1. Y2ScAlO6 (P4/mmm, No. 123): SevenNet-l3i5 (machine-learned potential) (remark: without LO-TO splitting) ω_max(Γ) 792 1/cm
2. LiHoMn2F8 (I422, No. 97): PBE+U E_f -3.5 eV per atom
3. RhCu2 (P-3m1, No. 164): LAK calculated energy gap 0.0 eV
4. ordered Cs2Sn0.5Ge0.5Cl6 (R-3m, No. 166): DFT-PBEsol mean atomic volume 30 A^3/atom